hydroxylated wurtzite ZnO(0001) with 5.6×10¹⁴ cm⁻² bridging OH groups, reaction O-Ga(NMe2)2* + H2O → O-Ga(NMe2)(OH)* + HNMe2 (co-reactant's ligand exchange; following O-H* + Ga(NMe2)3 → O-Ga(NMe2)2* + HNMe2; the grafted Ga is bonded to one O and one OH of the surface), 1.08 nm² cell | r²SCAN+rVV10 (remark: the polar slab has an unscreened field) | Bader charge of the reacting Ga atom at the transition state: 1.85 e | Bader charge of the reacting N atom at the transition state: -1.21 e | Bader charge of the reacting O atom at the transition state: -1.23 e | Bader charge of the reacting H atom at the transition state: 0.56 e